| Formula | Symmetry | Case | Functional | Remark | EA [eV] | experiment |
|---|---|---|---|---|---|---|
| potassium iodide (KI) | - | film with its surfaces parallel to the (001) planes, t ≈ 11 Å, outermost K atoms replaced with Cs | optB88-vdW | - | 0.5 | - |
| calcium indium phosphide (CaIn2P2) | P63/mmc | (11-20) surface plane, 4.0-Å-thick slab | r2SCAN+D4 | - | 3.4 | - |
| Mo1 Se1 Te1 | P63mc | atomically thin sheet, thickness of 3 layers | rSCAN | doubtful | 5.6 | - |
| (001)-oriented rocksalt YN surface | - | 12.1-Å-thick slab | PBEsol | - | 3.2 | - |
| ZrS2 | - | neutral Zr vacancy in a sheet, 36-atom cell | PBEsol | - | 5.3 | - |
| (110)-oriented zincblende CdS surface | F-43m | 6.3-Å-thick slab | PBEsol | - | 4.2 | CdS (P63mc): electron affinity 4.5 eV (approximate value) |
| (010)-oriented Rh2O3(II)-type In2O3 surface | - | 8.3-Å-thick slab | r2SCAN+D3(BJ)-ATM | - | 5.7 | In2O3 (Ia-3): electron affinity 4.5 eV |
| Bi2 In1 Sb1 Se3 Te3 | - | atomically thin sheet | PBE+D3 | - | 4.7 | - |
| Ga2AlP2As | Cm | (010) surface, 7.8 Å film | HSE06 | - | 3.9 | - |
| Ge1 Sb2 Se2 Te2 | - | neutral vacant germanium site (Va_Ge) in a sheet, supercell size: 28 atoms | rVV10 | doubtful | 5.3 | - |
| (11-20)-oriented ordered CuGa0.5In0.5O2 surface | P-3m1 | 4.7-Å-thick slab | PBEsol | - | 4.3 | - |
| Al4 Ga1 In1 Se3 Te3 | - | atomically thin sheet | HSE06@PBE | - | 3.4 | - |
| zinc tin oxide (ZnSn2O5) | Cmcm | (001) surface plane, 15.4-Å-thick slab | PBE | - | 5.7 | - |
| (110)-oriented zincblende Sn0.5Ge0.5 surface | - | film thickness: 6.5 Å, termination: H | PBEsol | - | 3.7 | - |
| Bi1 Sb1 Se1 Te2 | R3m | atomically thin sheet, thickness of 2 layers | HSE06@PBE | doubtful | 4.4 | - |
| silver thallium selenide (AgTlSe) | Pnma | (010) surface plane, 9.4-Å-thick slab | PBE | - | 3.5 | - |
| Sb2STe2 | R3m | sheet, 1 layer | PBE+D3(BJ) | doubtful | 3.9 | - |
| (110)-oriented F1 Li2 O2 V1 surface | C2/m | 7.9-Å-thick slab | r²SCAN | - | 2.6 | - |
| Janus SnSSe | P3m1 | atomically thin sheet, 1-layer | LDA | doubtful | 5.4 | - |
| (001)-oriented β-PtI2 surface | - | 6.7-Å-thick slab | HSE06@PBE | - | 5.2 | - |
| tungsten sulfide (WS2) | - | atomically thin sheet | WC | - | 3.8 | - |
| (010)-oriented baddeleyite-type HfO2 surface | - | 5.2-Å-thick slab | PBE | - | 2.0 | HfO2 (phase not stated): electron affinity 2.5 eV |
| orthorhombic tridymite (SiO2) | C2221 | (110) surface, 4.4 Å film | HSE06@PBE | - | 2.4 | SiO2 (amorphous): electron affinity 0.9 eV (300 K, approximate) |
| (110)-oriented chalcopyrite CuGaSe2 surface | - | 11.9-Å-thick slab | PBE | - | 4.2 | CuGaSe2 (I-42d): electron affinity 4 eV |